We ran DFT-PBEsol on orthorhombic Au2CdGeS4 (space group Pmn21) and found that its mean electron effective mass is 0.43 electron masses.

When orthorhombic AlCoNbRu (space group Pmmm) is calculated with DFT (r2SCAN), the volume is 14.0 Å³ per atom.

We ran DFT-PBEsol on orthorhombic AlN4Sc2Y (space group Pmmm) and found that its bulk modulus is 204 GPa.

When Ga7N2As3Sb2 (space group R3m) (at 2 GPa) is calculated with DFT (r2SCAN), the lattice constant a is 3.842 Å, the lattice constant c is 67.20 Å, the density is 5.707 g/cm³, the mean distance to the nearest neighbour is 2.262 Å, the shortest distance from N to its first shell of neighbours is 1.926 Å and the longest distance from N to its first shell of neighbours is 1.940 Å.

When α-AgGaO2 (+1.6% [0001] uniaxial strain, lateral dimensions fixed) is calculated with hybrid DFT (HSE06), the mean distance to the nearest neighbour is 2.039 Å, the shortest distance from Ag to its first shell of neighbours is 2.129 Å and the longest distance from Ag to its first shell of neighbours is 2.129 Å.

When monoclinic CuPtSc3 (space group P2/m) is calculated with PET-OMat-S (machine-learned potential), the formation energy is -0.58 eV per atom.

When triclinic C6Cl8O4 (space group P-1) is calculated with rVV10, the shear modulus (Hill average) is 5.92 GPa, the Young's modulus (Hill average) is 15.12 GPa and the Poisson's ratio (Hill average) is 0.277.

We ran DFT (LDA) on cubic Cl4Si (space group I-43m) and found that its mean electron effective mass is 3.96 electron masses.

When trigonal Mo4Se10Zr (space group P-3m1) is calculated with rVV10, the density of states within about 0.4 eV of the Fermi level is 0.623 states/eV per atom.

We ran rMS-RPBEl on monoclinic Pb3S2Se4Zn3 (space group Cm) and found that its computed band gap is 1.18 eV.

We ran ADP (force field) on gamma-Ni ((110) in-plane biaxial strain of +1.5%) and found that its energy relative to the unstrained cell is 5.390 meV/atom and its mean in-plane stress, positive in tension is 5.175 GPa.

When tetragonal AgCo4Ru5 (space group P4/mmm) (+1% [100] uniaxial strain) is calculated with DFT (r2SCAN) (remark: doubtful), the net magnetic moment is 0.81 μB per atom.